DFT results

Task: estimate the DFT-LDA result for SiSn (P3m1).
Answer: electronic DOS in a window of about ±0.2 eV centered on the Fermi energy 0.114 states/eV per atom

Q: What does r2SCAN meta-GGA give for Sn$_{2}$BaPAs (P4mm, tetragonal) (lattice parameters set to BaZn$_{2}$PAs values)?
A: The electronic DOS in a window of about ±0.2 eV centered on the Fermi energy is 0.755 states/eV per atom.

Q: What does DFT-LDA give for Ru (Fm-3m)?
A: The electronic DOS in a window of about ±0.2 eV centered on the Fermi energy is 1.036 states/eV per atom, the avg. Fermi velocity v$_{F}$ is 7.053 10⁵ m/s, the arithmetic mean of the Voigt and Reuss shear moduli is 208.8 GPa, the Young's modulus (Voigt–Reuss–Hill average) is 526.4 GPa, the C11 is 549.8 GPa and the C12 is 275.1 GPa.
When Ru (hcp, P63/mmc) is measured, the shear modulus is 173 GPa and the Young's modulus is 414 GPa (293 K, static).

Task: estimate the WC result for FeMnSr$_{2}$O$_{6}$ (P4/mmm, tetragonal).
Answer: electronic DOS in a window of about ±0.2 eV centered on the Fermi energy 0.236 states/eV per atom, electron spin polarization in an energy window around E$_{F}$ 22.79 % and maximum site-projected spin moment 2.737 μ_B

Q: What does r2SCAN meta-GGA give for TiTaW2Mo4 (P4/mmm) (+2.25% biaxial strain in the (001) plane)?
A: The electronic DOS in a window of about ±0.2 eV centered on the Fermi energy is 0.581 states/eV per atom.

Task: estimate the DFT-LDA result for Hf$_{2}$CS MAX phase (P6$_{3}$/mmc, hexagonal).
Answer: electronic DOS in a window of about ±0.2 eV centered on the Fermi energy 0.156 states/eV per atom

Task: estimate the r2SCAN meta-GGA result for Tl$_{2}$Sr$_{2}$NP (Pmmm, orthorhombic) (at a pressure of 2 GPa).
Answer: electronic DOS in a window of about ±0.2 eV centered on the Fermi energy 0.464 states/eV per atom

Task: estimate the GGA-PBEsol result for rock-salt VC.
Answer: electronic DOS in a window of about ±0.2 eV centered on the Fermi energy 0.549 states/eV per atom, avg. Fermi velocity v$_{F}$ 4.760 10⁵ m/s, arithmetic mean of the Voigt and Reuss shear moduli 225.7 GPa, Young's modulus (Voigt–Reuss–Hill average) 551.7 GPa, C11 705.8 GPa and C12 143.8 GPa
Experimentally, it has a shear modulus of 157 GPa (298 K) and a Young's modulus of 430 GPa (cubic).

Q: What does GGA-PBEsol give for NbTaC$_{2}$ (P4/mmm, tetragonal)?
A: The electronic DOS in a window of about ±0.2 eV centered on the Fermi energy is 0.329 states/eV per atom, the avg. Fermi velocity v$_{F}$ is 8.751 10⁵ m/s, the arithmetic mean of the Voigt and Reuss shear moduli is 226.6 GPa, the Young's modulus (Voigt–Reuss–Hill average) is 554.3 GPa, the C11 is 623.1 GPa and the C12 is 243.3 GPa.

Task: estimate the DFT-LDA result for SiC (P3m1) (at 2 GPa).
Answer: electronic DOS in a window of about ±0.2 eV centered on the Fermi energy 0.189 states/eV per atom

Task: estimate the PBE+D3(BJ) result for TlAlAs2 (P4/mmm) (at 3 GPa) (remark: doubtful).
Answer: electronic DOS in a window of about ±0.2 eV centered on the Fermi energy 0.366 states/eV per atom

Q: What does DFT-LDA give for PdAg3Au2Sn2 (Pm) (-0.5% biaxial strain in the (010) plane)?
A: The electronic DOS in a window of about ±0.2 eV centered on the Fermi energy is 0.307 states/eV per atom.

Q: What does revPBE give for WC-type VN (remark: doubtful)?
A: The electronic DOS in a window of about ±0.2 eV centered on the Fermi energy is 0.153 states/eV per atom.

Task: estimate the PW91 result for NbAl2 (I4/mmm) (at 9 GPa).
Answer: electronic DOS in a window of about ±0.2 eV centered on the Fermi energy 0.660 states/eV per atom and avg. Fermi velocity v$_{F}$ 4.770 10⁵ m/s

Q: What does rev-vdW-DF2 give for NiAsSe$_{3}$ (C2/m, monoclinic) (biaxially strained by -2.4% in the (001) plane)?
A: The electronic DOS in a window of about ±0.2 eV centered on the Fermi energy is 0.618 states/eV per atom, the strain energy is 5.737 meV/atom and the ⟨σ$_{∥}$⟩ (tension positive) is -1.855 GPa.

Task: estimate the GGA-PBEsol result for CoTi (Pm-3m, cubic) (ε$_{biax}$ = +1.5% in the (001) plane, all other strains zero).
Answer: electronic DOS in a window of about ±0.2 eV centered on the Fermi energy 1.089 states/eV per atom, avg. Fermi velocity v$_{F}$ 3.109 10⁵ m/s, electron spin polarization in an energy window around E$_{F}$ 18.55 %, maximum site-projected spin moment 0.825 μ_B, strain energy 5.709 meV/atom and ⟨σ$_{∥}$⟩ (tension positive) 5.676 GPa

Q: What does LAK give for PbSrO$_{3}$ (Pm-3m, cubic) (remark: doubtful)?
A: The electronic DOS in a window of about ±0.2 eV centered on the Fermi energy is 0.075 states/eV per atom.

Task: estimate the DFT-LDA result for RbLi4La (P6/mmm).
Answer: electronic DOS in a window of about ±0.2 eV centered on the Fermi energy 0.872 states/eV per atom

Q: What does GGA-PBE give for TiTaC2 (R-3m) (+2% uniaxial strain along [0001])?
A: The electronic DOS in a window of about ±0.2 eV centered on the Fermi energy is 0.302 states/eV per atom and the avg. Fermi velocity v$_{F}$ is 6.754 10⁵ m/s.

Q: What does GGA-PBE give for WTa$_{4}$C$_{5}$ (I4/m, tetragonal) (ε_[001] = +4.5%, uniaxial)?
A: The electronic DOS in a window of about ±0.2 eV centered on the Fermi energy is 0.371 states/eV per atom and the applied uniaxial stress (σ > 0 for tension) is 22.88 GPa.

Task: estimate the BLYP result for CoCuSi4 (R-3m).
Answer: electronic DOS in a window of about ±0.2 eV centered on the Fermi energy 0.315 states/eV per atom

Task: estimate the GGA-PBE result for InYN$_{2}$ (P4/mmm, tetragonal) (remark: doubtful).
Answer: electronic DOS in a window of about ±0.2 eV centered on the Fermi energy 0.031 states/eV per atom

Task: estimate the revTPSS result for Ni$_{3}$Mo (Pmmn, orthorhombic).
Answer: electronic DOS in a window of about ±0.2 eV centered on the Fermi energy 0.774 states/eV per atom

Q: What does r2SCAN meta-GGA give for IrPd$_{5}$GeSi$_{2}$ (Amm2, orthorhombic) (biaxially strained by -1.5% in the (010) plane)?
A: The electronic DOS in a window of about ±0.2 eV centered on the Fermi energy is 0.344 states/eV per atom, the strain energy is 2.272 meV/atom and the ⟨σ$_{∥}$⟩ (tension positive) is -1.431 GPa.